Compound, Space group, System, Functional, Remark, Result
Pt₆AgIn, "P4/mmm, No. 123", -, TM, -, electronic density of states near the Fermi level (within about 0.4 eV) 0.816 states/eV per atom
Cu₃Sn, "P6₃/mmc, No. 194", "calcium-for-tin substitution, site fraction 1/6", mBEEF, -, electronic density of states near the Fermi level (within about 0.4 eV) 0.281 states/eV per atom
ScRh₆Ga₅, "C2/m, No. 12", "neutral rhodium monovacancy (next to 6 Ga, 6 Rh and 2 Sc), 36-atom supercell", hybrid DFT (HSE06), -, electronic density of states near the Fermi level (within about 0.4 eV) 0.219 states/eV per atom
D019 WIr₃, -, -, DFT-PBEsol, -, electronic density of states near the Fermi level (within about 0.4 eV) 0.563 states/eV per atom; shear modulus (VRH average) 217.8 GPa; VRH Young's modulus 550.2 GPa; c11 691.0 GPa; c12 222.7 GPa; c13 228.8 GPa
RuTlTeO₆, "P312, No. 149", "neutral copper at an interstitial site, 27-atom supercell", BEEF-vdW, -, electronic density of states near the Fermi level (within about 0.4 eV) 0.434 states/eV per atom; near-EF spin polarization -31.34 %; total spin magnetic moment of the cell 3.408 Bohr magnetons; maximum spin magnetic moment on a single atom 1.022 Bohr magnetons
WAl4, P1, -, r2SCAN+rVV10, -, electronic density of states near the Fermi level (within about 0.4 eV) 0.304 states/eV per atom
CoCuAl₄, "P3m1, No. 156", -, r2SCAN+rVV10, -, electronic density of states near the Fermi level (within about 0.4 eV) 0.398 states/eV per atom; near-EF spin polarization -22.21 %; maximum spin magnetic moment on a single atom 1.043 Bohr magnetons
La₄IrPdTe₂, "P2/m, No. 10", "neutral tellurium monovacancy (site 1 of 2), 32-atom supercell", DFT-PBEsol, -, electronic density of states near the Fermi level (within about 0.4 eV) 0.652 states/eV per atom
Mn₂FeGaN, "P4/mmm, No. 123", "vanadium-for-manganese substitution, site fraction 1/12", DFT-PBEsol, -, electronic density of states near the Fermi level (within about 0.4 eV) 0.887 states/eV per atom; near-EF spin polarization -15.22 %; total spin magnetic moment of the cell 14.1 Bohr magnetons; maximum spin magnetic moment on a single atom 1.229 Bohr magnetons
NiCu2Al, I-4m2, "neutral Al-on-Ni antisite, 32-atom cell", r2SCAN+rVV10, -, electronic density of states near the Fermi level (within about 0.4 eV) 0.383 states/eV per atom
Pd₅AuIn₆, "P2/m, No. 10", "neutral gold antisite on the palladium site (site 1 of 3), 24-atom supercell", r2SCAN+SOC, doubtful, electronic density of states near the Fermi level (within about 0.4 eV) 0.297 states/eV per atom
MgMoF6, P-31c, "Fe substituting for Mo, 1 in 6", DFT-PBEsol, -, electronic density of states near the Fermi level (within about 0.4 eV) 0.449 states/eV per atom; near-EF spin polarization 90.49 %; total spin magnetic moment of the cell 14 Bohr magnetons; maximum spin magnetic moment on a single atom 4.074 Bohr magnetons
fluorite UO₂, -, -, hybrid DFT (HSE06), doubtful, electronic density of states near the Fermi level (within about 0.4 eV) 0.649 states/eV per atom; near-EF spin polarization 100 %
Cu₃CoSe₄, "P4̄3m, No. 215", -, TM, -, electronic density of states near the Fermi level (within about 0.4 eV) 0.712 states/eV per atom; near-EF spin polarization 11.62 %; maximum spin magnetic moment on a single atom 1.420 Bohr magnetons
Y₃ZnAl₂, "P4/mmm, No. 123", "neutral zinc monovacancy, 24-atom supercell", DFT (r2SCAN), -, electronic density of states near the Fermi level (within about 0.4 eV) 0.571 states/eV per atom
Sc₃RuRh₂Ga₃, "P6̄2m, No. 189", "neutral gallium antisite on the rhodium site, 27-atom supercell", HSE03, -, electronic density of states near the Fermi level (within about 0.4 eV) 0.551 states/eV per atom
Sc₃Zn₂In, "P4/mmm, No. 123", "niobium-for-scandium substitution (8-fold site), site fraction 1/12", DFT-PBEsol, -, electronic density of states near the Fermi level (within about 0.4 eV) 0.717 states/eV per atom
Sc3Pt4In, R-3m, "neutral In vacancy, 32-atom cell", DFT-PBEsol, -, electronic density of states near the Fermi level (within about 0.4 eV) 0.522 states/eV per atom
Zr12AgAl3, P4/mmm, "neutral Al-on-Zr antisite (site 5 of 5), 32-atom cell", DFT-PBEsol, -, electronic density of states near the Fermi level (within about 0.4 eV) 0.942 states/eV per atom
ScIBr, "P2₁/m, No. 11", -, MS-PBEl, -, electronic density of states near the Fermi level (within about 0.4 eV) 0.685 states/eV per atom
Ti₆Al₂N, "P3̄m1, No. 164", "germanium-for-aluminum substitution, site fraction 1/6", r2SCAN+SOC, -, electronic density of states near the Fermi level (within about 0.4 eV) 0.893 states/eV per atom
WC-type NbN, "P6̄m2, No. 187", "scandium-for-niobium substitution, site fraction 1/18", hybrid DFT (HSE06), -, electronic density of states near the Fermi level (within about 0.4 eV) 0.213 states/eV per atom
ordered PtSe₁.₅Te₀.₅, "P2/m, No. 10", -, DFT (r2SCAN), -, electronic density of states near the Fermi level (within about 0.4 eV) 0.260 states/eV per atom
Y₃PtAuAgIn₃, "P3, No. 143", -, DFT (r2SCAN), -, electronic density of states near the Fermi level (within about 0.4 eV) 0.398 states/eV per atom